Within HSE06 ΔSCF on r²SCAN geometries, an In atom (neighbours O at 2.01, 2.06, 2.11 and 2.17 Å; nearest metal In at 3.39 Å) in low-density amorphous InGaZnO4 (5.24 g/cm³) (non-defective cell, melt-quench realization 2) (remark: not checked against measurements; a learned potential made the glass) is found to have a core-electron binding energy shift ΔCEBE of In 3d from the In mean in the defect-free film of 0.17 eV.